formula, symmetry, system, theory, result, measured
Ti3TaSi4, Pmmm, -1.2% uniaxial deformation along [001], optB88-vdW, DOS near E_F (about ±0.2 eV) 0.573 states/eV per atom, -
CaF2-type cobalt disilicide, -, -, DFT (PBE), DOS near E_F (about ±0.2 eV) 0.350 states/eV per atom; avg. Fermi velocity v_F 7.363 10⁵ m/s; shear modulus (VRH average) 66.18 GPa; polycrystalline Young's modulus (Hill) 176.8 GPa; elastic modulus C11 238.0 GPa; elastic modulus C12 149.5 GPa, "Young's modulus = 160 GPa, C11 = 225 GPa (single crystal, 298 K, ultrasonic), C12 = 138 GPa (single crystal, 298 K, ultrasonic)"
Mn6RuPtO2, P4/mmm, -, WC, DOS near E_F (about ±0.2 eV) 0.902 states/eV per atom; spin polarisation in the vicinity of the Fermi level 22.54 %; maximum local spin moment 2.845 Bohr magnetons, -
Pt2Si, P-62m, -, DFT-LDA, DOS near E_F (about ±0.2 eV) 0.198 states/eV per atom, -
Ta3W2Pt5, P4/mmm, -, DFT (PBE), DOS near E_F (about ±0.2 eV) 0.691 states/eV per atom, -
Ni3Fe, Pmmn, +3% isotropic strain within the (001) plane, WC, DOS near E_F (about ±0.2 eV) 0.967 states/eV per atom; spin polarisation in the vicinity of the Fermi level -66.95 %; maximum local spin moment 2.921 Bohr magnetons, "unstrained Fe0.25Ni0.75 (Pm-3m): ordered moment = 3.1 μB (single crystal, for Fe, 300 K, atomically ordered, neutron scattering)"
WPt3, I4/mmm, -, LDA+SOC, DOS near E_F (about ±0.2 eV) 0.745 states/eV per atom; avg. Fermi velocity v_F 3.768 10⁵ m/s, -
NbMoS4, -, "2D slab, ε_yy = +3%, other strain components zero, y in-plane and ⊥ shortest lattice vector", GFN1-xTB (tight binding), "DOS near E_F (about ±0.2 eV) 0.902 states/eV per atom; E(ε) − E(0) 6.354 meV/atom; σ_2D (uniaxial, tensile positive) 1.953 N/m", -
Ru3Ni, Cmc2_1, "uniaxial ε_[001] = -3%, ε_⊥ = 0", DFT (PBE), DOS near E_F (about ±0.2 eV) 1.031 states/eV per atom; E(ε) − E(0) 19.27 meV/atom; stress along the uniaxial loading direction (positive for tension) -16.52 GPa, -
MoZrN2, P4/mmm, using the HfZrN2 cell parameters, PW91, DOS near E_F (about ±0.2 eV) 0.698 states/eV per atom; avg. Fermi velocity v_F 4.524 10⁵ m/s, -
L10 PtPd, -, -0.5% isotropic strain within the (001) plane, rVV10, DOS near E_F (about ±0.2 eV) 1.987 states/eV per atom; E(ε) − E(0) 0.502 meV/atom; mean in-plane stress σ_∥ (positive = tensile) -0.901 GPa, -
Cr2Tl, I4/mmm, +1.5% uniaxial strain along [001], DFT-LDA, DOS near E_F (about ±0.2 eV) 0.917 states/eV per atom; avg. Fermi velocity v_F 3.061 10⁵ m/s, -
Co9Ag, Amm2, -, DFT (PBE), DOS near E_F (about ±0.2 eV) 0.805 states/eV per atom; spin polarisation in the vicinity of the Fermi level -60.95 %; maximum local spin moment 1.760 Bohr magnetons, -
AgFeO2, R-3m, +3% uniaxial strain along [1-100], r2SCAN meta-GGA, DOS near E_F (about ±0.2 eV) 0.767 states/eV per atom; avg. Fermi velocity v_F 1.908 10⁵ m/s; spin polarisation in the vicinity of the Fermi level -11.94 %; maximum local spin moment 2.179 Bohr magnetons, -
tantalum diselenide, -, 2D slab, r2SCAN meta-GGA, DOS near E_F (about ±0.2 eV) 0.757 states/eV per atom, -
TiSnS2Se2, -, "2D slab, using the HfSnS2Se2 cell parameters", DFT-LDA, DOS near E_F (about ±0.2 eV) 0.195 states/eV per atom, -